We ran HSE06 on r2SCAN geometries on an O atom (neighbours Zn at 1.95 Å (which has 5 O), Zn at 1.99 Å (4 O), Zn at 2.15 Å (4 O), In at 2.15 Å (6 O); 3.72 Å from the defect) at an O vacancy holding one H (charge -1; as H on metal; the missing O was bonded to 1 In, 1 Ga and 2 Zn; nearest metals Ga at 1.9 Å, Zn at 2.0 Å, In at 2.2 Å, Zn at 2.7 Å and Ga at 3.5 Å) in low-density amorphous InGaZnO4 (5.53 g/cm³) (remark: such values missed their lab check; a learned potential made the glass; it may ionize in a larger cell; metals trap two of the electrons, and in HSE06 such forms are almost never as stable as charge +1; the sign means little, as η is near 1) and found that its ¹⁷O quadrupolar coupling constant C_Q is 1.90 MHz and its EFG asymmetry parameter η is 0.98.